Computed values

cobalt monogermanide (CoGe) (Pnma, no. 62); DFT-LDA; mean density of states in a window of roughly ±0.4 eV centred on E$_F$ 0.858 states/eV per atom
SrMg$_4$ (Fmmm, no. 69); optB86b-vdW; mean density of states in a window of roughly ±0.4 eV centred on E$_F$ 0.647 states/eV per atom
Fe$_6$Al$_3$VSi$_2$ (Cmmm, no. 65), +1.6% uniaxial strain along [001], other dimensions held; HISS; mean density of states in a window of roughly ±0.4 eV centred on E$_F$ 0.275 states/eV per atom; strain energy per atom 4.075 meV atom⁻¹; uniaxial stress (+ tensile, − compressive) 7.364 GPa
HfZrZnIn (I4/mmm, no. 139); DFT-LDA; mean density of states in a window of roughly ±0.4 eV centred on E$_F$ 0.813 states/eV per atom
Ca2FeCo3Si4 (C222); rVV10; mean density of states in a window of roughly ±0.4 eV centred on E$_F$ 0.602 states/eV per atom; excess enthalpy over a mechanical mixture of I4/mmm CaFe$_2$Si$_2$ and I4/mmm CaCo$_2$Si$_2$ -6.558 meV atom⁻¹
Ti4S2Se5Te (P3m1); DFT-LDA; mean density of states in a window of roughly ±0.4 eV centred on E$_F$ 0.436 states/eV per atom
SrNbO$_3$ (I4/mcm, no. 140); r²SCAN+rVV10; mean density of states in a window of roughly ±0.4 eV centred on E$_F$ 0.258 states/eV per atom
Hf6Al3CN2 (C2/m); HISS; mean density of states in a window of roughly ±0.4 eV centred on E$_F$ 0.227 states/eV per atom
Ca$_5$Ag (P4/mmm, no. 123); HSE06 hybrid DFT; mean density of states in a window of roughly ±0.4 eV centred on E$_F$ 0.795 states/eV per atom
Cd$_3$Hg$_3$S$_2$Se$_4$ (P$\bar{3}$m1, no. 164); TM; mean density of states in a window of roughly ±0.4 eV centred on E$_F$ 0.312 states/eV per atom
V$_3$Zn$_6$Al$_2$Ga (C2/m, no. 12), -2.25% biaxial strain in the (001) plane, other dimensions held; HSE06 hybrid DFT; mean density of states in a window of roughly ±0.4 eV centred on E$_F$ 0.224 states/eV per atom; strain energy per atom 14.72 meV atom⁻¹; average in-plane stress (tensile positive) -8.067 GPa
Ni$_3$Pd (Fmmm, no. 69); optPBE-vdW; mean density of states in a window of roughly ±0.4 eV centred on E$_F$ 1.553 states/eV per atom; spin polarization P close to the Fermi level -64.85 %; maximum atom-resolved spin moment 0.706 Bohr magnetons
GeSi$_5$C$_5$Sn (P3m1, no. 156), +1.6% biaxial strain in the (0001) plane, other dimensions held; DFT (PBEsol); mean density of states in a window of roughly ±0.4 eV centred on E$_F$ 0.119 states/eV per atom; average in-plane stress (tensile positive) 5.599 GPa
HfZnIn$_2$ (C2/m, no. 12); r2SCAN meta-GGA; mean density of states in a window of roughly ±0.4 eV centred on E$_F$ 0.296 states/eV per atom
Cd$_3$HgSb$_4$As$_4$ (R3m, no. 160), +1.5% biaxial strain in the (0001) plane; r²SCAN+D3(BJ)+SOC; mean density of states in a window of roughly ±0.4 eV centred on E$_F$ 0.377 states/eV per atom; average in-plane stress (tensile positive) 1.212 GPa
Ti$_3$TeSe$_5$ (P31m, no. 157); HSE06+D3(BJ); mean density of states in a window of roughly ±0.4 eV centred on E$_F$ 0.209 states/eV per atom; G$_{VRH}$ 35.31 GPa; Hill-averaged Young's modulus 83.17 GPa; largest normal-mode wavenumber at the simulation cell's Brillouin-zone center 334.0 1/cm; excess enthalpy over a mechanical mixture of P$\bar{3}$m1 TiTe$_2$ and P$\bar{3}$m1 TiSe$_2$ 7.798 meV atom⁻¹; Poisson's ratio from the Hill-averaged bulk and shear moduli 0.177